At the DFT-PBEsol level, BiLaPb₂ (space group P4/mmm) (remark: doubtful: the cell and its end members may not have kept one structure) shows a ΔE_mix vs. Pm3̄m LaPb₃ and Pm3̄m LaBi₃ of 11.32 meV per atom.